[scalar-relativistic Hartree-Fock] Mo + Rh system (two neutral atoms in free space), lowest electronic state found, relative to the separate atoms (remark: not checked against measurements): interatomic potential energy U(r) at r = 0.7 Å = 922.5 eV, interatomic potential energy U(r) at r = 0.8 Å = 540.3 eV, interatomic potential energy U(r) at r = 0.9 Å = 316.5 eV, interatomic potential energy U(r) at r = 1 Å = 189.3 eV, interatomic potential energy U(r) at r = 1.1 Å = 115.4 eV, interatomic potential energy U(r) at r = 1.2 Å = 70.88 eV
[scalar-relativistic Hartree-Fock] In + Hg system (two neutral atoms in free space), lowest electronic state found, relative to the separate atoms (remark: not checked against measurements): interatomic potential energy U(r) at r = 2.6 Å = 0.658 eV, interatomic potential energy U(r) at r = 2.8 Å = 0.331 eV
[scalar-relativistic r2SCAN] S + Ba system (two neutral atoms in free space), lowest electronic state found, relative to the separate atoms (remark: not checked against measurements): interatomic potential energy U(r) at r = 2 Å = -1.748 eV, interatomic potential energy U(r) at r = 2.2 Å = -4.075 eV
[scalar-relativistic PBE0] an isolated pair of neutral N and V atoms, lowest electronic state found, relative to the separate atoms (remark: not checked against measurements): interatomic potential energy U(r) at r = 1.4 Å = -3.950 eV
[scalar-relativistic PBE0] Ti + Ag system (two neutral atoms in free space), lowest electronic state found, relative to the separate atoms (remark: not checked against measurements): interatomic potential energy U(r) at r = 0.25 Å = 10594.7 eV, interatomic potential energy U(r) at r = 0.3 Å = 6942.5 eV, interatomic potential energy U(r) at r = 0.35 Å = 4662.3 eV, interatomic potential energy U(r) at r = 0.4 Å = 3262.1 eV, interatomic potential energy U(r) at r = 0.45 Å = 2351.8 eV, interatomic potential energy U(r) at r = 0.5 Å = 1740.8 eV
[scalar-relativistic LDA] an isolated pair of neutral Be and Ga atoms, lowest electronic state found, relative to the separate atoms (remark: not checked against measurements): interatomic potential energy U(r) at r = 0.35 Å = 706.4 eV, interatomic potential energy U(r) at r = 0.4 Å = 511.9 eV, interatomic potential energy U(r) at r = 0.45 Å = 379.5 eV, interatomic potential energy U(r) at r = 0.5 Å = 283.5 eV, interatomic potential energy U(r) at r = 0.6 Å = 160.3 eV, interatomic potential energy U(r) at r = 0.7 Å = 94.01 eV
[scalar-relativistic r2SCAN] Li + Sr system (two neutral atoms in free space), lowest electronic state found, relative to the separate atoms (remark: not checked against measurements): interatomic potential energy U(r) at r = 1.4 Å = 9.014 eV, interatomic potential energy U(r) at r = 1.5 Å = 6.652 eV, interatomic potential energy U(r) at r = 1.6 Å = 5.051 eV, interatomic potential energy U(r) at r = 1.8 Å = 3.176 eV, interatomic potential energy U(r) at r = 2 Å = 2.035 eV, interatomic potential energy U(r) at r = 2.2 Å = 1.281 eV
[scalar-relativistic Hartree-Fock] Zr + Os system (two neutral atoms in free space), lowest electronic state found, relative to the separate atoms (remark: not checked against measurements): interatomic potential energy U(r) at r = 0.8 Å = 631.7 eV, interatomic potential energy U(r) at r = 0.9 Å = 377.7 eV, interatomic potential energy U(r) at r = 1 Å = 227.2 eV